DFT results

Task: estimate the GGA-PBEsol result for MoV2N in P4/nmm, no. 129 (remark: without LO-TO splitting).
Answer: maximum zone-center phonon frequency (no LO-TO splitting) 545 cm-1

Q: What does LAK give for neodymium gallate in Pnma, no. 62 (+3% biaxial strain in the (001) plane)?
A: The net magnetic moment μ is 0.60 μ_B/atom.

Task: estimate the r²SCAN result for a two-dimensional structure of YTeCl (remark: doubtful).
Answer: electron affinity 4.20 eV

Q: What does PBEsol+DMFT give for Mg3NbAu4 in P4/mmm, no. 123 (+2% biaxial strain in the (001) plane)?
A: The largest paramagnetic-state d-shell local moment at long times is 0.260 μ_B, the largest instantaneous d-shell magnetic moment is 1.822 μ_B and the m*/m_band is 1.101.

Q: What does TPSSh give for Sc2MnTeO8 in Cmmm (spins alternating (110) planes)?
A: The calculated band gap is 1.90 eV.

Task: estimate the r²SCAN result for Ba2SnBi5 in I4mm, no. 107.
Answer: lowest zone-centre optic mode frequency (negative when imaginary) 26.73 cm-1

Q: What does r²SCAN give for ZnCdTe2 in P-4m2 (+3% uniaxial strain along [110])?
A: The avg. transverse strain εT is -1.097 %.

Q: What does PBEsol+DMFT give for Nb4W2CoCu in R-3m, no. 166?
A: The largest paramagnetic-state d-shell local moment at long times is 0.750 μ_B, the largest instantaneous d-shell magnetic moment is 1.740 μ_B and the m*/m_band is 1.616.

Measurements on Fe2O3 (α (hematite), R-3c) at ambient pressure find a saturation moment per atom of 0.002 μB (in a saturating field, along perpendicular to [111], weak ferromagnetic moment of canted antiferromagnet).
Q: What does optB88-vdW+SOC give for alpha-ferric oxide (at 10 GPa) (remark: doubtful: the result may owe much to the strain of another method's geometry)?
A: The net magnetic moment μ is 0.40 μ_B/atom.

Q: What does HSE give for Cd4In2AsPN8 in Pm, no. 6?
A: The calculated minimum direct energy gap is 1.305 eV.

Q: What does GGA-PBEsol give for Pt4Ni3Sn in I4/mmm, no. 139 (spins ferromagnetic)?
A: The formation energy from the elements is -0.22 eV atom⁻¹.

Task: estimate the GGA-PBEsol result for Ti4PtNiAl6 in Imm2, no. 44 (-0.5% biaxial strain in the (001) plane).
Answer: volume per atom 14.8 A^3/atom